Simulation summary

Within r2SCAN+rVV10, a neutral Ti-on-Cu antisite in TiCo4Cu [F-43m] (24-atom cell) (remark: doubtful) is found to have a density of states within about 0.4 eV of the Fermi level of 0.882 states/eV per atom, a spin polarisation near the Fermi level of -44.04 %, a net spin moment of the cell of 21 μB and a largest spin moment on one atom of 1.729 μB. Within vdW-DF-C09, Pt3In2 [P63/mmc] (remark: doubtful) is found to have a density of states within about 0.4 eV of the Fermi level of 0.223 states/eV per atom. Zn substituting for Cu (site 2 of 5) in SrZrCu10 [Pmmm] (1 in 20) was studied in r2SCAN+SOC, where its density of states within about 0.4 eV of the Fermi level equals 0.521 states/eV per atom. Zr substituting for Y (8-fold site) in Y5Si3 [P63/mcm] (1 in 20) was studied in WC, where its density of states within about 0.4 eV of the Fermi level equals 0.718 states/eV per atom. Y2Pt [Pnma, No. 62] was studied in r2SCAN, where its density of states within about 0.4 eV of the Fermi level equals 0.889 states/eV per atom. Within PBEsol, Mn3IrPt11Ga [P4mm, No. 99] is found to have a density of states within about 0.4 eV of the Fermi level of 0.765 states/eV per atom, a spin polarisation near the Fermi level of 33.08 % and a largest spin moment on one atom of 3.743 μB. Within PBEsol+SOC, the Gd_Ti defect in titanium monosulphide (TiS) [P63/mmc, No. 194] (on 1 of 18 sublattice sites) is found to have a density of states within about 0.4 eV of the Fermi level of 0.611 states/eV per atom, a net spin moment of the cell of 6.995 μB, a largest spin moment on one atom of 6.717 μB and a largest orbital moment on one atom, in size of 0.022 μB. Within r2SCAN, the Pb_Sn defect (site 3 of 4) in NiAuSn6 [C2/m, No. 12] (on 1 of 24 sublattice sites) (remark: doubtful) is found to have a density of states within about 0.4 eV of the Fermi level of 0.450 states/eV per atom. The Pd_Pt^0 defect in MgPt2Pd8 [P-1, No. 2] (33-atom simulation cell) was studied in HSE06, where its density of states within about 0.4 eV of the Fermi level equals 0.918 states/eV per atom. Within r2SCAN+rVV10, In substituting for Ga (site 1 of 3) in FeGa [R-3m] (1 in 13) is found to have a density of states within about 0.4 eV of the Fermi level of 0.464 states/eV per atom, a spin polarisation near the Fermi level of -61.72 %, a net spin moment of the cell of 30.77 μB and a largest spin moment on one atom of 2.702 μB. Ca2Zn3Al [P63/mmc, No. 194] was studied in r2SCAN, where its density of states within about 0.4 eV of the Fermi level equals 0.371 states/eV per atom. Within r2SCAN, Sc8AlInSe2S4 [C2/m, No. 12] is found to have a density of states within about 0.4 eV of the Fermi level of 0.437 states/eV per atom and an energy of mixing from Sc4InSeS2 and Sc4AlSeS2 in the P2/m structure of 2.041 meV/atom. Within LDA, NbVMo6 [Amm2, No. 38] is found to have a density of states within about 0.4 eV of the Fermi level of 0.554 states/eV per atom. Within MS-PBEl, Cu4Co2SiGeO10 [Cm, No. 8] is found to have a density of states within about 0.4 eV of the Fermi level of 0.205 states/eV per atom, a spin polarisation near the Fermi level of -6.60 % and a largest spin moment on one atom of 2.672 μB. Sr2TaNb4CO8 [Fmm2, No. 42] (middle dopant–dopant configuration) was studied in PBEsol, where its density of states within about 0.4 eV of the Fermi level equals 0.206 states/eV per atom. W2Mo2CrC5 [Amm2, No. 38] was studied in GAM, where its density of states within about 0.4 eV of the Fermi level equals 0.233 states/eV per atom.